First-principles data

| formula | space group | method | result |
|---|---|---|---|
| ordered ZnS0.5Se0.5 | P-4m2 | GW (G₀W₀@LDA) | calculated band gap 2.3 eV |
| PdAl2Ge2 | P-3m1 | DFT (LDA) | density of states within about 0.2 eV of the Fermi level 0.332 states/eV per atom |